Compound & Symmetry & Method & Remark & Energy of mixing from AgIBr2 and AgClBr2 in the C2/m structure [meV/atom] \\
\hline
Ag3ICl2Br6 & C2/m & r2SCAN+D3(BJ) & doubtful: it includes the strain energy of another functional's geometry & 5.445 \\